crystal & symmetry & system & functional & remark & result \\
\hline
CsRbNa2Be2F8 & P3 & - & GGA-PBEsol & - & mass per unit volume 3.023 g/cm^3; average nearest-neighbor distance 1.848 Å; lattice parameter along the a axis 5.470 Å; unit-cell parameter c 9.206 Å; average nearest-neighbor distance around Rb (CN = 9) 3.016 Å; average nearest-neighbor distance around Cs (CN = 9) 3.072 Å \\
tetragonal ordered SnTe$_{0.5}$Se$_{0.5}$ & P4/mmm & - & GGA-PBE & - & mass per unit volume 6.064 g/cm^3; average nearest-neighbor distance 3.119 Å; average nearest-neighbor distance around Te (CN = 6) 3.121 Å; average nearest-neighbor distance around Se (CN = 6) 3.121 Å \\
rhombohedral ordered Sn$_{0.5}$Ge$_{0.25}$Si$_{0.25}$ & R3m & - & r²SCAN & - & ΔH$_{f}$ 0.08 eV atom⁻¹ \\
rhombohedral thallium indium phosphide TlInP$_{2}$ (11$\bar{2}$0) & R3m & 10.7 Å thick film & SevenNet-l3i5 (machine-learned potential) & - & specific surface energy 0.44 J/m^2 \\
orthorhombic titanium cobalt nickel silicide Ti$_{2}$CoNiSi$_{8}$ & Cmmm & Si$_{\mathrm{i}}$ (q = 0), supercell of 24 atoms & GGA-PBE & - & maximum host-atom displacement 0.077 Å \\
tetragonal Zn$_{2}$CdSb$_{2}$P$_{4}$ & P$\bar{4}$2m & - & r²SCAN & - & bulk modulus 58 GPa \\
GeSi2C2Sn & P3m1 & - & GGA-PBEsol & doubtful & near-Fermi-level density of states (DOS, window half-width ≈ 0.4 eV) 0.124 states/eV per atom \\
TaSi4C5 & P3m1 & - & LDA & - & near-Fermi-level density of states (DOS, window half-width ≈ 0.4 eV) 0.223 states/eV per atom \\